DFT results

Crystal; Symmetry; Case; Functional; Remark; Volume [Å³ per atom]
Sr2HfSnO6; C2/m; +2% biaxial strain parallel to (001); AM05; -; 13.8
Hf2Ti2VN5; R-3m; -3% strain applied along the [11-20] axis; PET-OMAD-S (machine-learned potential); -; 9.8
ordered CsCl0.5Br0.5; C2/m; +0.8% biaxial strain parallel to (001); PET-OMat-S (machine-learned potential); -; 47.9
FePb2TaO6; Pmma; -; MACE-MPA-0 (machine-learned potential); not the ground state; 13.3